{"formula": "m-ZrO2", "case": "complex of a substitutional N impurity at the O site and a H interstitial defect, charge +2, on the O site with 3 Zr at 2.05 to 2.16 Å, atom: Zr with 6 O at 2.10 to 2.23 Å and 1 N at 2.30 Å, 2.3 Å from the defect", "xc": "r2SCAN ΔSCF", "remark": "such values missed their lab check, which had only other elements", "change in zirconium 3d binding energy from its perfect-crystal value [eV]": 0.29, "Zr 3d initial-state CLS vs. defect-free bulk [eV]": 0.32, "screening contribution to the Zr 3d binding-energy shift with respect to the pristine crystal [eV]": -0.03}